DFT results

compound	space group	functional	result
BiPdCl6	C2/m	HSE	calculated E$_{g}$^dir 1.34 eV
rhombohedral Na$_{4}$La$_{3}$ScTe$_{8}$	R$\bar{3}$m	r²SCAN+rVV10	E$_{form}$ -1.56 eV/atom